Calculated properties

DFT-PBEsol run on magnesium monoxide (MgO) (Fm-3m, no. 225), Ti substitutional on Mg, in the q = +2 charge state finished: diagonal element of the isotropic on-site force-constant matrix of Ti = 21.7 eV/Å²
ωB97M-V//ωB97X-D3(BJ) run on gaseous HfCl2I, name: dichloroiodohafnium (remark: not checked against measurements) finished: ionization energy without geometry relaxation = 7.84 eV, IP_ad = 7.64 eV, adiabatic electron affinity (EA_a) = 1.38 eV
optB88-vdW//r2SCAN+rVV10 run on bare Mo(110), reaction SiH3(NiPr2) → SiH2(NiPr2)* + H* (SiH3(NiPr2) = (diisopropylamino)silane) at a full inhibitor layer of (dimethylamino)trimethylsilane (bound by SiMe3(NMe2) → SiC5H14N* + ½ H2; 2.0 per nm²), 1.54 nm² cell (remark: not checked against measurements; other bonds change too; the inhibitors move aside, over an unknown barrier) finished: ΔE, separated reactants → adsorbed products = -2.58 eV
ωB97X-D3(BJ) run on gaseous AlOBr⁻, doublet, anion of: bromooxoaluminium finished: Al–O separation = 1.632 Å, Al–Br separation = 2.406 Å, angle Br-Al-O = 127 deg
rev-vdW-DF2//r2SCAN+rVV10 run on TiN(111) with a full monolayer of O at the next-layer N lattice sites and 1/3 ML H bonded to O, reaction O-H* + RuO4 → O* and (RuO4·H)*, 0.93 nm² surface unit cell (remark: not checked against measurements) finished: ΔE, separated reactants → adsorbed products = -3.67 eV
r2SCAN + T-matrix run on wurtzite gallium mononitride (P63mc, no. 186), Sn substitutional on Ga, in the q = +1 charge state (remark: not checked against measurements; the defect's scattering is probably a little low; a weak resonance can come from the cell's size) finished: resonance frequency for phonon scattering = 3.8 THz
r2SCAN+rVV10 on rescaled r2SCAN geometries run on TiAl (P4/mmm), interstitial O, most stable site, O next to 1 Al and 4 Ti, O taken from O2 gas (remark: not checked against measurements; run without spin, though r2SCAN would give the crystal moments) finished: solution energy without ZPE correction = -3.78 eV, dissolution energy with r2SCAN zero-point correction = -3.74 eV
unimolecular rate theory on r2SCAN-D4//PBE0-D3(BJ) run on gaseous Ir(CH2CHCHCH2)Cp, 10 Pa in 100 Pa of N2 (remark: the same calculation in ωB97M-V missed its lab check on main-group rates; the fastest channel needs a change of spin, so may be far slower) finished: common logarithm of the upper bound to the total one-step unimolecular thermal decomposition rate in s⁻¹ at 100 °C = -37.7, common logarithm of the upper bound to the total one-step unimolecular thermal decomposition rate in s⁻¹ at 200 °C = -26.0, common logarithm of the upper bound to the total one-step unimolecular thermal decomposition rate in s⁻¹ at 300 °C = -18.4, common logarithm of the upper bound to the total one-step unimolecular thermal decomposition rate in s⁻¹ at 400 °C = -13.0, lower bound on the temperature at which the total one-step unimolecular decomposition rate reaches 0.01 s⁻¹ = 755 °C